HSE06@PBE run on AsSbSeTe2 in R3m, sheet, 1 layer finished: ionization potential = 4.96 eV
DFT-PBEsol run on HfO4Sn in I41/amd, tetragonal, vanadium substituting for hafnium, 1/4 substitution finished: net spin moment of the cell = 1 μB, largest spin moment on one atom = 1.095 μB
DFT-PBEsol run on CdHg4S5 in R3m finished: volume = 25.2 Å³ per atom
r2SCAN+rVV10 run on Cs2ClBr in P4/mmm, O substituting for Cl, 1 in 8 finished: net spin moment of the cell = 0.999 μB, largest spin moment on one atom = 0.713 μB